Q: What does DFT-PBE give for ordered Sn$_{0.5}$Si$_{0.5}$O$_{2}$ (space group #3)?
A: The average electron effective mass is 0.48 m₀.

Q: What does PET-OMAD-S (machine-learned potential) give for Hg1 Sb1 Zn1 (space group #129) (remark: doubtful: it relaxed to a cell whose proportions differ from the given one's by over 8%)?
A: The lowest zone-center optical phonon frequency (negative if imaginary) is 26.27 1/cm.

Q: What does DFT-PBEsol give for As1 In3 P2 (space group #156)?
A: The calculated E$_{gap}$ is 0.3 eV.

Task: estimate the DFT-PBE result for quaternary Heusler MnCoNiSn (space group #216).
Answer: a-axis lattice constant 6.037 Å, ρ 8.793 g/cm^3 and average nearest-neighbor distance 2.614 Å